With r2SCAN0, we obtain for PbTiO3 (P4mm) a computed lowest direct bandgap of 4.604 eV.